Simulation summary

Task: estimate the ωB97M-V//ωB97X-D3(BJ) result for the gas-phase dissociation Ni(O)H⁺ (rearranged) → NiO + H⁺ (remark: not checked against measurements).
Answer: dissociation energy at 0 K 9.28 eV